| Crystal | Space group | Method | Formation energy [eV per atom] |
|---|---|---|---|
| Al2Be2CSeS2 | P-4m2, No. 115 | r2SCAN | -0.87 |
| TlPb | P63/mmc | r2SCAN | 0.00 |